{"compound": "cobalt disilicide (CoSi2)", "space_group": "Fm-3m", "system": "Sn on Si's site near Si on Co's site", "method": "RPBE", "remark": "not checked against measurements", "formation energy relative to the Sn_Co substitution [eV]": -0.39}